DFT results

trigonal ZrSi3Ge4 in P3m1 | PBE | formation energy per atom: 0.15 eV atom⁻¹
rhombohedral SnCd4STe4 in R3m, at the lattice parameters of SnGe4STe4 | rev-vdW-DF2 | average nearest-neighbor distance: 2.967 Å | ⟨d⟩ from the Cd site to its 6 NNs: 3.001 Å
HgZnSeTe in Pmm2 | PBE+D3 | atomic volume: 28.7 A^3/atom
trigonal Ga2AlP3 in P3m1, -0.5% equibiaxial strain in (11-20) | MACE-MPA-0 (machine-learned potential) | strain energy Es: 0.532 meV/atom | ⟨σ∥⟩ (tension positive): -0.815 GPa